DFT results

## CaAlAsS (P3m1)
hybrid DFT (HSE06) results
theoretical band-gap energy: 2.50 eV